Simulation summary

Crystal	Space group	Functional	Incompressibility [GPa]
orthorhombic TaVCo	No. 38	r²SCAN	209